Calculated properties

orthorhombic Al$_{2}$ScIn$_{3}$Sb$_{6}$ (Pmm2, #25) by SevenNet-0 (machine-learned potential) => E$_{f}$ -0.19 eV per atom
tetragonal ZnMgLi$_{2}$As$_{2}$ (P$\bar{4}$m2, #115) by LDA+SOC (remark: doubtful) => electron effective mass m* 0.51 m₀